Calculated properties

SrPdP [P63/mmc] by r2SCAN+SOC -> formation enthalpy -1.1 eV atom⁻¹
trigonal Ga4B2As3Sb3 [P3m1, #156] by DFT-LDA -> V/N 22 Å³/atom
Mg2GeSiP4 [I-4] by DFT (PBEsol) -> average electron effective mass 0.40 m₀
rhombohedral BaCaPtAl [R3m, #160] by r2SCAN meta-GGA -> intrinsic resistivity at 300 K 77 μΩ cm
tetragonal TiV3C2N2 [I4/mmm, #139] by DFT (PBEsol) -> bulk modulus 324 GPa
trigonal HfSSe [P3m1, #156], at p = 1.5 GPa by DFT-LDA -> V/N 21 Å³/atom
orthorhombic K5H4Br [Immm, #71], using the K5H4Cl cell parameters by PBEsol+D3 -> theoretical energy gap 3.5 eV
trigonal InAl5As3Bi3 [P3m1, #156] by DFT (PBEsol) -> V/N 28 Å³/atom